With PET-MAD-S 1.6 (machine-learned potential), we obtain for BeHg₂SSe₂ (Cmc2₁, no. 36) a min. optical phonon freq. at Γ (imag. as negative) of 28.08 cm^-1.
Calculations on C₄H₁₂F₄O₂Se₂Sn₂ (P-1, no. 2) (at 2 GPa) with PET-OMat-S+D3(BJ) (machine-learned potential) yield a min. optical phonon freq. at Γ (imag. as negative) of 56.49 cm^-1.